According to r2SCAN, a (110) slab of Zn2MgO3 (C2221, orthorhombic) (12.9 Å film) has an ionization energy of 6.3 eV.
According to PBEsol, a (110) slab of CdO (I4/mcm, tetragonal) (10.8 Å film) has an ionization energy of 4.9 eV.